DFT results

Y2Sc2AlIn3N8 [P2, #3]; PET-OMAD-S (machine-learned potential) (remark: doubtful: the cell and its end members may not have kept one structure); energy of mixing from Y2Sc3In3N8 and Y2Al3In3N8 in the Cmm2 structure 58.95 meV/atom
Y2ScAl2In3N8 [Cmm2, #35]; optB88-vdW (remark: doubtful: it includes the strain energy of another functional's geometry); energy of mixing from Y2Sc3In3N8 and Y2Al3In3N8 in the Cmm2 structure 138.7 meV/atom